Calculated properties

| crystal | symmetry | case | theory | remark | result |
|---|---|---|---|---|---|
| gas-phase dissociative electron attachment e⁻ + GeHEt2 → GeHEt + C2H5⁻ | - | - | ωB97M-V//ωB97X-D3(BJ) | not checked against measurements | thermochemical threshold E<sub>th</sub>(0 K) 2.14 eV |
| polar orthorhombic (Pca21) HfO2 with Y on 6.25% of the cation sites and Ta on 6.25% of the cation sites | - | (001) film at +2% biaxial strain, one quasi-random Hf28Y2Ta2O64 cell | r²SCAN+rVV10 | not checked against measurements | computed energy band gap (counting any defect levels) 4.23 eV |
| gas-phase reaction Hf(iPr)4 → Hf(iPr)3 + iPr | - | - | CCSD(T)//PBE0-D3(BJ) | not checked against measurements | bond dissociation energy at 298 K (as an enthalpy) 311.5 kJ/mol |
| gas-phase reaction Rh(thd)3 + H2 → RhH(thd)2 + Hthd | - | thd: 2,2,6,6-tetramethyl-3,5-heptanedionato | transition-state theory on PBE0-D3(BJ) | not checked against measurements; oxidative addition wasn't searched | log10 of the rate per molecule in s⁻¹ at a co-reactant partial pressure of 100 Pa and 200 °C -12.6; log10 of the rate per molecule in s⁻¹ at a co-reactant partial pressure of 100 Pa and 300 °C -9.6; log10 of the rate per molecule in s⁻¹ at a co-reactant partial pressure of 100 Pa and 400 °C -7.4 |
| amorphous In-Zn mixed oxide with a molar In-to-Zn ratio of 1:1 | - | mean spectrum of 8 random O atoms, defect-free, quenched sample 4, 1 eV broadening, energy scale calibrated to ZnO's measured peak | r²SCAN with a full core hole | not checked against measurements; a learned potential made the glass | O K-edge XANES peak height (absolute cross section, peak 1 of 2) 0.88 Mb; maximum cross-section σ<sub>max</sub> of O K-edge absorption peak 2 of 2 0.81 Mb |
| the gas-phase dissociation SnCl(NMe2)2 → SnCl(NMe2) + NMe2 | - | - | B2GP-PLYP-D3(BJ)//ωB97X-D3(BJ) | not checked against measurements | ΔE<sub>diss</sub>(0 K) 0.66 eV |
| amorphous InGaZnO4 | - | O atom (bonded to 2 Ga and 1 Zn; 3.03 Å from the defect) at an O vacancy (charge 0; the missing O was bonded to 1 Ga and 2 Zn; nearest metals Zn at 1.6 Å, Ga at 1.7 Å, Zn at 1.8 Å, Zn at 2.7 Å and Zn at 3.3 Å) | r2SCAN meta-GGA | such values missed their lab check; a learned potential made the glass | oxygen-17 quadrupolar coupling C_Q 4.76 MHz; η<sub>Q</sub> 0.37 |
| pristine NiSi(010) in the Pnma setting with b as the smallest lattice parameter | - | O atom (bonded to C, and to Si of the surface) of intact adsorbed acetic acid, coverage 0.89 per nm² | r²SCAN+rVV10 | the thin slab distorts; the surface is metastable, as it has a lower form; at best metastable, as a reacted form is lower | O-C bond distance 1.40 Å; r(O_ads–Si_surf) 1.68 Å; height h above the top non-H atom of the adsorbate-free slab 1.5 Å |
| aminated monoclinic HfO2(001), with 3.8 bridging NH2 and 3.8 bridging OH per nm² | - | etch step *Hf + *OH + HF(g) + NH3(g) → *Hf-F + H2O(g) + NH3(g) (HF turning OH into H2O, with NH3 as the proton's relay), 1.06 nm² cell | rev-vdW-DF2//r²SCAN+rVV10 | not checked against measurements; the barrier may be largely the molecule's release from another site; the surface is metastable, as it has a lower form | forward activation barrier starting from the adsorbed reactant 0.48 eV; transition-state energy vs. reactants at infinite separation -1.12 eV |
| bare Si(111), with adatoms and rest atoms (2×2) | - | surface Si atom (bonded to 4 Si; level with the surface's top heavy atom; one of 3 alike) | r²SCAN ΔSCF on r²SCAN+rVV10 geometries | the real surface's full reconstruction is left out | Si 2p3/2 photoelectron peak position on a vacuum-referenced binding-energy scale calibrated with one experimental line 104.58 eV; XPS chemical shift of Si 2p3/2 from the substrate component 0.51 eV; initial-state part of BE(Si 2p3/2) − BE(substrate Si 2p3/2) 0.74 eV; final-state (screening) contribution to the Si 2p3/2 binding energy shift from the substrate line -0.23 eV |
| non-crystalline In–Ga–Zn oxide with [In]:[Ga]:[Zn] = 1:1:4 | - | O atom (bonded to 1 Ga and 2 Zn; to 1 Ga and 3 Zn without the defect; 2.69 Å from the defect) at an O vacancy holding one H (charge +1; as H on metal; the missing O was bonded to 1 In, 1 Ga and 2 Zn; nearest metals Ga at 1.9 Å, Zn at 2.0 Å, In at 2.5 Å, Zn at 2.6 Å and Zn at 3.3 Å) | LAK on r²SCAN geometries | such values missed their lab check; a learned potential made the glass; the sign means little, as η is near 1 | oxygen-17 quadrupolar coupling C_Q -1.80 MHz |
| the gas-phase dissociation SiH3(NHMe) → SiH3 + NHMe | - | - | CCSD(T)//ωB97X-D3(BJ) | not checked against measurements | ΔE<sub>diss</sub>(0 K) 4.07 eV |
| 3C-SiC | F-43m | selenium dopant on a carbon site, charge +1, 1 unpaired electron, no free-carrier scattering, 1e20 defects/cm³ | r²SCAN + T-matrix and Boltzmann transport | this method missed its lab check on dopants that give free carriers; the defect's scattering is probably a little low; leaves out scattering by the defect's spin or reorientation; may not be converged in the phonon mesh; sensitive to a small gap between the defect's levels | lattice contribution to the thermal conductivity at 200 K 306 W m⁻¹ K⁻¹; lattice contribution to the thermal conductivity at 400 K 173 W m⁻¹ K⁻¹; lattice contribution to the thermal conductivity at 600 K 124 W m⁻¹ K⁻¹ |
| bare ruthenium(0001) versus amorphous SiO<sub>2</sub>, OH coverage 4.1 nm⁻² | - | initial uptake of tricarbonyl(1,3-cyclohexadiene)ruthenium after the inhibitor trimethoxy(propyl)silane (100 Pa; a full layer wherever it stays), precursor at 10 Pa | transition-state theory on optB88-vdW//r²SCAN+rVV10 (no better than guessing on published processes) | r2SCAN+rVV10 missed its lab check on sticking probabilities; first steps on ideal surfaces, not a film's selectivity; one patch of a glass that a learned potential made; the limits are for a further step that takes 1 s or no time; the slab has a lower form; this approach missed its lab check on selectivity; uptake on Ru(0001) is rough; uptake on SiO2 may be too low | lower limit of log10 of the uptake-rate ratio Ru(0001)/SiO<sub>2</sub> at 150 °C -13.1; upper bound for the uptake rate on Ru(0001) relative to that on SiO<sub>2</sub>, as log10, at 150 °C -4.6 |
| SiHF<sub>2</sub>(ads) → SiHF(ads) + F(ads) on hexagonal MoSi<sub>2</sub>(10-11) (Si termination) | - | - | r²SCAN+rVV10//rev-vdW-DF2 | the same calculation in rev-vdW-DF2 missed its lab check; the surface itself rearranges; a pose with a barely broken bond is lower | transition-state energy relative to the adsorbed reactant 0.14 eV |
| gas-phase reaction Zr(MeCp)2Me(OMe) + NH3 → Zr(MeCp)2Me(NH2) + MeOH | - | - | transition-state theory on ωB97M-V | not checked against measurements; the saddle lies below the separated products; the barrier from the reactants' complex may be much higher | log10 of the rate per molecule in s⁻¹ at a co-reactant partial pressure of 100 Pa and 200 °C -6.2; log10 of the rate per molecule in s⁻¹ at a co-reactant partial pressure of 100 Pa and 300 °C -4.9; log10 of the rate per molecule in s⁻¹ at a co-reactant partial pressure of 100 Pa and 400 °C -4.0 |
| oxygen vacancy near the a-Al<sub>2</sub>O<sub>3</sub>/a-InGa<sub>3</sub>Zn<sub>2</sub>O<sub>8</sub> interface | - | 6.7 Å into the amorphous InGa3Zn2O8 from interface 2, total charge +1, reaction: H in the O vacancy → the vacancy + H on a nearby anion | HSE06 + transition-state theory with a kT/h prefactor | one path at one site in one model; more than one step, with one saddle converged; the products have a lower arrangement; not checked against measurements | log10(k<sub>rev</sub>/s⁻¹) with zero-point energy correction at 125 °C -6.4; log10(k<sub>rev</sub>/s⁻¹) with zero-point energy correction at 400 °C 1.7 |
| Ir_4 cluster on the clean AlN(10-10) surface | - | unreacted with the surface | r²SCAN+rVV10 | this method missed its lab check; a larger cell may hold a lower, longer shape; the flat form isn't level | energy of the heaped or upright form less the flat-lying form 0.63 eV |
| coherent periodic TiO<sub>2</sub>/SiO<sub>2</sub> multilayer in the anatase structure with (001)-oriented layers | - | 2 and 2 cation planes in turn, stress-free, space group P21/m, the ideal anatase cell's axes a ≤ b | PBEsol on r²SCAN+rVV10 geometries | this method missed its lab check | clamped-ion permittivity ε<sub>∞</sub>,a 5.09; optical dielectric constant along the b axis 4.91; high-frequency relative permittivity parallel to the c axis 4.74 |
| gaseous CrO2H2 | - | name: dihydridodioxochromium | CCSD(T)//ωB97X-D3(BJ) | not checked against measurements; a large triples correction; spin-contaminated | adiabatic IP (cation undergoes rearrangement) 8.27 eV |
| clean α-Al<sub>2</sub>O<sub>3</sub>(0001) surface | - | ordered monolayer of the thiol C11H24OS (R-SH → RS* + H*, R = 11-hydroxyundecyl, H* on a surface anion), 2.56 molecules per nm², 1 per cell | rev-vdW-DF2 | not checked against measurements | average reaction energy per adsorbate (uncoated surface and gas as reference, negative = favourable) -2.25 eV; SAM formation energy per area vs the unfunctionalized surface and gas-phase precursor (favorable when negative) -5.7 eV/nm² |
| CoSi | P213 | free-standing 0.66 nm thick (100) film, 12 atomic layers, both faces Co/Si-terminated and cut 0.87 Å above the next Co/Si layer, with 5.2 H atoms/nm² adsorbed in an ordered layer on the top face, 300 K, current along the less conductive in-plane <100> axis | r2SCAN meta-GGA | not checked against measurements; magnetic here, unlike the bulk, perhaps spuriously | width-normalized ballistic conductance at ΔE<sub>F</sub> = -0.2 eV 2.61 G₀/nm; width-normalized ballistic conductance at ΔE<sub>F</sub> = -0.1 eV 2.45 G₀/nm; width-normalized ballistic conductance at ΔE<sub>F</sub> = +0.1 eV 1.72 G₀/nm; width-normalized ballistic conductance at ΔE<sub>F</sub> = +0.2 eV 2.01 G₀/nm |
| methylated amorphous SiO2 (a model of SiOCH), with 2.8 Si-CH3 and 1.4 OH per nm², carrying the product of O-H* + RuCp2 → O-Ru(C5H5)* + CpH | - | reaction Ru(C5H5)* + H2 → RuH* + CpH, 1.45 nm² cell, gas at 10 Pa | transition-state theory on ωB97M-V//r²SCAN+rVV10 | not checked against measurements; a lower path may exist; a spin crossing wasn't calculated; its electronic state is in doubt; one patch of a glass that a learned potential made; the slab may have a lower form; with estimated vibrations | activation energy for reaction out of the adsorbed state from the Arrhenius equation at 250 °C 1.69 eV; base-10 logarithm of the unimolecular rate constant from the adsorbed state in s⁻¹ at 250 °C -3.1; log10 of the reverse rate constant in s⁻¹ at 250 °C 3.3; log10 of forward reaction events per site per second at 250 °C, disregarding the reverse reaction -9.8 |
| rutile (TiO<sub>2</sub>) | - | palladium in an interstitial position | HSE06 hybrid DFT | - | nearest-neighbour distance d<sub>NN</sub> of Pd (neighbour: O), charge +4 1.92 Å; nearest-neighbour distance d<sub>NN</sub> of Pd (neighbour: O), charge +3 1.92 Å; nearest-neighbour distance d<sub>NN</sub> of Pd (neighbour: O), charge +2 1.94 Å; nearest-neighbour distance d<sub>NN</sub> of Pd (neighbour: O), charge +1 2.00 Å; nearest-neighbour distance d<sub>NN</sub> of Pd (neighbour: O), charge 0 2.10 Å |